With PET-OMAD-S (machine-learned potential), we obtain for Vac(Ge)^× (site 4 of 7) in Ge7Si3 (R3m) (30-atom supercell, Ge-rich conditions) a formation energy of 2.35 eV.
Calculations on Cu(Sn)^× in Cu3Sn (P63/mmc) (supercell size: 24 atoms) with PBEsol yield a density of states within about 0.4 eV of the Fermi level of 0.293 states/eV per atom.
In experiments on undoped PbCl2 (orthorhombic, Pnma), the band gap is 4.86 eV (5 K, from n=1 and n=2 excitons, assumed hydrogenic, exciton series). With PBE, we obtain for Sb(Pb) in orthorhombic PbCl2 (12.5% Sb-doped) a calculated widest gap near the Fermi level of 2.074 eV and a calculated gap between filled and empty levels of 0.751 eV.
With PBE+D3(BJ), we obtain for the (001) surface plane of K2MgH2F2 (I4/mmm) (13.3 Å thick film) a surface energy of 0.28 J/m2.
Calculations on a neutral W vacancy in NbW2Si6 (C2/m) (27-atom cell) with PBE yield a density of states within about 0.4 eV of the Fermi level of 0.274 states/eV per atom.
With PBEsol, we obtain for a thin (001)-oriented layer of TiO2 (thickness t ≈ 14 Å) an electron affinity of 3.99 eV.
With PBE, we obtain for a thin (111)-oriented layer of Fe (thickness ~8 Å, Ag replacing the outermost Fe atoms) (remark: doubtful) a spin polarisation near the Fermi level of -15.72 %.
With PBEsol, we obtain for the (11-20) surface plane of PbCdSnTe3 (P3m1) (4.4 Å thick film) a surface energy of 0.20 J/m2.
In experiments on Bi (phase not stated), the mean surface energy is 0.55 J/m² (523 K, approximate value). With PET-MAD-S 1.6 (machine-learned potential), we obtain for the (10-11) surface of rhombohedral Bi (R-3m) (11.3 Å film) a surface energy of 0.35 J/m2.
With PBEsol+D3(BJ), we obtain for a sheet of SbInSeTe2 (R3m) (3 layers) (remark: doubtful) a work function of 4.31 eV.
Calculations on MnCo3Pt2Ni2 (C2/m) with revPBE yield a net magnetic moment of 1.29 μB/atom.
Calculations on a nanosheet of NiBr2 (R-3m) (2-layer stack) with LDA yield a cleavage energy of 0.22 J/m2.